| Compound | Symmetry | Case | Functional | Remark | Result | experimental value |
|---|---|---|---|---|---|---|
| MgTiCl6 | R-3 | - | SevenNet-l3i5 (machine-learned potential) | - | shear modulus (Hill average) 16.72 GPa; Young's modulus (Hill average) 39.12 GPa; elastic constant C11 34.89 GPa; elastic constant C12 1.39 GPa; elastic constant C13 15.76 GPa; elastic constant C33 57.60 GPa | - |
| Co2Ag2CuRu | C2/m | - | r2SCAN | - | volume 14.0 Å³/atom | - |
| Rh2CoGe | I4/mmm | at the lattice parameters of Rh2CoPb | r2SCAN | doubtful: it relaxed to a cell whose proportions differ from the given one's by over 8% | net moment 0.64 μB/atom | - |
| Zn3Sn2Se5 | I4/mmm | - | PET-OMat-S (machine-learned potential) | - | lowest optical phonon at the zone centre (negative if imaginary) -93.56 cm⁻¹ | - |
| Al3Se2S | Immm | - | r2SCAN | - | energy of formation -0.46 eV/atom | - |
| NiCu6Zn | P4/mmm | +1.5% biaxial strain in the (001) plane | r2SCAN | - | volume 11.6 Å³/atom | - |
| In4BaAs2 | R-3m | - | PBEsol | - | volume 26.7 Å³/atom | - |
| ordered Cs0.5Rb1.5S | P-4m2 | - | r2SCAN | - | elastic constant C13 10.89 GPa; elastic constant C33 28.85 GPa; elastic constant C44 5.51 GPa; Poisson's ratio (Hill average) 0.323; longitudinal speed of sound in a polycrystal 2.906 km/s; transverse speed of sound in a polycrystal 1.487 km/s | - |
| Pt3Ge | P6_3/mmc | - | r2SCAN | - | density of states within about 0.2 eV of the Fermi level 0.608 states/eV per atom | - |
| LaPdCuCd | R3m | - | r2SCAN+SOC | - | energy of formation -0.45 eV/atom | - |
| CaCuTiH6 | F-43m | - | PET-OMat-S (machine-learned potential) | without LO-TO splitting | top optical phonon 1574 cm-1 | - |
| chalcopyrite AgGaS2 | I-42d | +1.6% equibiaxial strain in (100), other strain components zero | evGW0@r2SCAN | - | calculated smallest direct gap 2.334 eV | unstrained AgGaS2 (I-42d): band gap 2.62 eV (298 K) |
| Sc3CuO | Cmcm | 1.5 GPa | MACE-MPA-0 (machine-learned potential) | - | volume 16.0 Å³/atom | - |
| SnCuO2 | P21/m | - | PBEsol | - | density of states within about 0.2 eV of the Fermi level 0.436 states/eV per atom | - |
| Hg5ZnS2Te4 | P3m1 | - | r2SCAN | without LO-TO splitting | top optical phonon 298 cm-1 | - |
| CoRhAg14 | Cmmm | - | r2SCAN | - | net moment 0.13 μB/atom | - |
| LaLiCu2Ni2 | P-3m1 | - | PET-OMat-S (machine-learned potential) | - | elastic constant C44 17.75 GPa; Poisson's ratio (Hill average) 0.377; longitudinal speed of sound in a polycrystal 3.906 km/s; transverse speed of sound in a polycrystal 1.734 km/s; elastic Debye temperature 231.9 K | - |
| MgTi3Co4 | R-3m | - | LDA (VWN) | - | density of states within about 0.2 eV of the Fermi level 0.920 states/eV per atom; spin polarisation near the Fermi level 13.20 %; largest spin moment on one atom 0.430 μB | - |
| KTlIn2Cl4 | P2/m | - | PBEsol | doubtful | hole mass (harmonic mean over directions) 0.351 m_e | - |
| W5Co2Ni5 | C2/m | - | PBEsol | - | volume 12.5 Å³/atom | - |
| Rb2TlScCl6 | P4/mmm | at the lattice parameters of Cs2TlScCl6 | r2SCAN | - | density of states within about 0.2 eV of the Fermi level 0.163 states/eV per atom | - |
| Hf2Sn3S10 | C2/m | - | rev-vdW-DF2 | - | energy of formation -0.95 eV/atom | - |
| Fe2Ni9Cu | P4/mmm | - | EAM (force field) | - | volume 11.1 Å³/atom | - |
| rutile WO2 | P4_2/mnm | - | PBEsol | - | lattice constant a 4.966 Å; lattice constant c 2.678 Å; density 10.85 g/cm³; mean distance to the nearest neighbour 1.968 Å; shortest distance from W to another atom 1.968 Å | WO2 (monoclinic, P21/c): density 10.82 g/cm³ (X-ray density) |
| NbW6 | C2/m | - | GFN1-xTB (tight binding) | - | bulk modulus 295 GPa | - |
| MgSn3PbSe5 | Cm | under uniaxial strain of +0.5% in the [001] direction | PBEsol | - | energy relative to the unstrained cell 0.086 meV/atom; uniaxial stress, positive in tension 0.233 GPa | - |
| Na2BeGeP2 | P3m1 | - | r2SCAN | - | onset of strong absorption (10 per μm) 2.289 eV; reflectance at 589 nm 33.12 %; refractive index at 589 nm 3.702; extinction coefficient at 589 nm 0.183; refractive index at 193 nm 1.729; extinction coefficient at 193 nm 2.268 | - |
| C20Cl14N4 | P-1 | 3 GPa | HSE06+D3 | - | volume 15.0 Å³/atom | - |
| FeNbO4 | P-1 | - | r2SCAN | - | largest spin moment on one atom 4.090 μB | - |
| SrVFeP2 | I-4m2 | - | PBEsol | - | density of states within about 0.2 eV of the Fermi level 0.866 states/eV per atom; spin polarisation near the Fermi level -2.50 %; shear modulus (Hill average) 32.14 GPa; Young's modulus (Hill average) 84.72 GPa; elastic constant C11 108.5 GPa; elastic constant C12 76.02 GPa | - |
| KCd4Bi3 | P4/mmm | - | PBEsol | - | volume 31.2 Å³/atom | - |
| La2FeO4 | I4/mmm | - | PBEsol | - | net moment 0.39 μB/atom | - |